Simulation summary

* ordered Sn0.5Ge0.5O2 [P2/c, No. 13]: r2SCAN compression modulus 228 GPa
* Hf9C8O2 [R-3m, No. 166]: r2SCAN+rVV10 compression modulus 229 GPa
* Ga8ZnTi3 [P4/mmm, No. 123]: r2SCAN compression modulus 110 GPa
* ZnIrBa [P4/nmm, No. 129]: r2SCAN compression modulus 44 GPa
* Ta5TiC2N [Cm, No. 8]: r2SCAN compression modulus 264 GPa
* TlCO3 [R-3]: r2SCAN+rVV10 compression modulus 56 GPa
* ZnAl3 [Pm-3m]: r2SCAN compression modulus 89 GPa
* Cr8Al7TlSb8O48 [Cmm2, No. 35]: r2SCAN compression modulus 229 GPa
* Na2Si6O13 [P21/c, No. 14]: r2SCAN compression modulus 47 GPa
* Be3ZnCdS5 [P21, No. 4]: r2SCAN+rVV10 compression modulus 86 GPa
* Ga12La5SrBa2 [Pmm2, No. 25]: r2SCAN+rVV10 compression modulus 44 GPa
* Sc3B4Br [P-6m2, No. 187]: r2SCAN compression modulus 134 GPa
* Ti2CrO5 [P-1, No. 2]: r2SCAN+U compression modulus 204 GPa
* Pd3Te2 [Cmcm, No. 63]: PBEsol compression modulus 128 GPa
* AlCuTe2 [Pmc21, No. 26]: r2SCAN compression modulus 56 GPa
* NiAl2S4 [P-3m1]: r2SCAN+rVV10 compression modulus 45 GPa
* Ti3Ta13Hg4 [Pmm2]: PBEsol compression modulus 155 GPa
* LaMgGe [P4/nmm]: r2SCAN compression modulus 60 GPa
* Sc6Sb5Se [C2/m, No. 12]: r2SCAN+rVV10 compression modulus 74 GPa
* Ti4Hf2InBiO16 [P2/c, No. 13]: r2SCAN+rVV10 compression modulus 158 GPa
* SeO2 [Pbca, No. 61]: r2SCAN+rVV10 compression modulus 28 GPa
* AlNa3Te3 [P21/c, No. 14]: r2SCAN+rVV10 compression modulus 19 GPa
* Al2Ac [P6/mmm, No. 191]: r2SCAN compression modulus 61 GPa
* Pt9Rh3Y4 [Pm-3m, No. 221]: r2SCAN compression modulus 179 GPa
* IrBa4O7 [Pc, No. 7]: r2SCAN compression modulus 80 GPa
* CaCs4I6 [R-3c, No. 167]: r2SCAN+rVV10 compression modulus 12 GPa
* AlGaIr2Ba [P4/nmm, No. 129]: r2SCAN+rVV10 compression modulus 24 GPa
* AgFeCO6Se [R3, No. 146]: r2SCAN+U+rVV10 compression modulus 93 GPa
* Cd6SnSe8 [F-43m]: r2SCAN+rVV10 compression modulus 37 GPa
* Ta2Sc7RbB16O2 [P-6m2, No. 187]: r2SCAN+rVV10 compression modulus 200 GPa
* Bi3Nd2Ba2 [R-3m, No. 166]: r2SCAN+rVV10 compression modulus 21 GPa
* SnAs2O7 [C2, No. 5]: r2SCAN compression modulus 93 GPa